Calculated properties

With r2SCAN+rVV10, we obtain for BiAu2Sr in Fm-3m a first-neighbor distance r(Au–Bi) of 3.16 Å and a first-neighbor distance r(Sr–Au) of 3.16 Å.

Calculations on Zn2Ru2LaB in P4/mmm with DFT-r2SCAN yield a reflection dip wavelength λ_dip of 720 nm and a reflectance at the dip minimum of 43 %.

Calculations on CoPbNa2O4 in I-4 with r2SCAN+U yield a first-neighbor distance r(Co–O) of 1.96 Å, a first-neighbor distance r(Pb–O) of 2.09 Å and a first-neighbor distance r(Na–O) of 2.31 Å.

Calculations on GaAg2SrF8 in P2/m with DFT-r2SCAN yield a V/N of 14.2 A^3/atom.

Calculations on Ga2Au5Ba in Immm with DFT-r2SCAN yield a V/N of 21.3 A^3/atom.

Calculations on MnTaP in Pnma with DFT-r2SCAN yield an elastic shear modulus of 125 GPa, a Young's modulus of 311 GPa, a Poisson coefficient of 0.24, a crystal density of 11.2 g/cm³, a bulk modulus of 199 GPa and a universal elastic anisotropy index of 0.40.

Calculations on RhBa5Sb2 in Pbam with r2SCAN+rVV10 yield an electric field gradient V_zz at Rh of -12.6 ×10²¹ V/m², a η of the EFG at Rh of 0.04, an electric field gradient V_zz at Sb of 4.89 ×10²¹ V/m², a η of the EFG at Sb of 0.09, a Sb NQCC (absolute value) of 64.2 MHz and a frequency of the uppermost Sb NQR line of 19.2 MHz.

Calculations on C9H12INO3 in P21 with r2SCAN+rVV10 yield an electron effective mass m* of 6.70 mₑ.

With r2SCAN+rVV10, we obtain for C6H18B10O2 in P-1 an E_form of -0.27 eV/atom.

Calculations on Hf4C2TeSe in P-6m2 with DFT-r2SCAN yield a calculated SOC-corrected band gap of 0.00 eV.

Calculations on CuPt2Cr in P4/mmm with DFT-r2SCAN yield a width of the hyperbolic region of 0.00 eV and an average imaginary part of the interband relative permittivity (800–2500 nm) of 41.

Calculations on Nb12Sn3Te in Pmmm with DFT-r2SCAN yield a number of electrons in occupied 4d states per Nb atom of 4.3, a DOS-weighted average of E − E_F over occupied Nb 4d states of -1.75 eV, a number of electrons in occupied 5s states per Sn atom of 1.2, a DOS-weighted average of E − E_F over occupied Sn 5s states of -8.29 eV, a number of electrons in occupied 5p states per Sn atom of 2.8 and a DOS-weighted average of E − E_F over occupied Sn 5p states of -3.11 eV.

With DFT-r2SCAN, we obtain for Pd6NiCo2 in Fmmm a N_3d(E_F) of Co in states/(eV·Co atom) of 1.13, a N_3d(E_F) of Ni in states/(eV·Ni atom) of 1.49 and a N_4d(E_F) of Pd in states/(eV·Pd atom) of 0.44.

Calculations on Sn2PdRuSr in P4/nmm with DFT-r2SCAN yield a mean Bader effective charge Q_B of Sr of 1.42 e, a mean Bader effective charge Q_B of Ru of -0.74 e, a mean Bader effective charge Q_B of Pd of -0.97 e and a mean Bader effective charge Q_B of Sn of 0.14 e.

Calculations on InCo2Ho in Pmma with DFT-r2SCAN yield a non-4f contribution to the total magnetic moment of 0.00 μB per formula unit.

With r2SCAN+rVV10, we obtain for RbAtBr4 in C2/c an electric field gradient V_zz at Rb of 2.20 ×10²¹ V/m², a η of the EFG at Rb of 0.75, a Rb NQCC (absolute value) of 7.10 MHz, a frequency of the uppermost Rb NQR line of 3.87 MHz, an electric field gradient V_zz at At of -359 ×10²¹ V/m² and a η of the EFG at At of 0.01.

With DFT-r2SCAN, we obtain for LaZnIn4 in P21/m an interband contribution to ε_2 at 0.5 eV of 114, an interband contribution to ε_2 at 0.75 eV of 80, an interband contribution to ε_2 at 1 eV of 51, an interband contribution to ε_2 at 1.25 eV of 40, an interband contribution to ε_2 at 1.5 eV of 31 and an interband contribution to ε_2 at 2 eV of 23.

Calculations on NpAg3S4 in P2/c with DFT-r2SCAN yield an E_form of -0.75 eV/atom.

Calculations on NpUNa2O6 in P21/c with r2SCAN+U yield a mean Bader effective charge Q_B of Na of 0.89 e, a mean Bader effective charge Q_B of U of 2.83 e, a mean Bader effective charge Q_B of Np of 2.72 e and a mean Bader effective charge Q_B of O of -1.22 e.

Calculations on PtNiCo4 in P6/mmm with DFT-r2SCAN yield a net magnetization of 1.52 μ_B/atom.

With DFT-r2SCAN, we obtain for Hf5Pd9P7 in Amm2 an average imaginary part of the interband relative permittivity (800–2500 nm) of 28.

Calculations on Pd6PtGa2 in Fmmm with DFT-r2SCAN yield an E_form of -0.42 eV/atom.

With r2SCAN+rVV10, we obtain for Na3Y2ScTe6 in C2/m an electron effective mass m* of 0.57 mₑ.

With r2SCAN+U, we obtain for Ni2Fe3TiP6O24 in R3 a mean Bader effective charge Q_B of Ni of 1.47 e, a mean Bader effective charge Q_B of Fe of 2.07 e, a mean Bader effective charge Q_B of Ti of 2.48 e, a mean Bader effective charge Q_B of P of 3.90 e and a mean Bader effective charge Q_B of O of -1.46 e.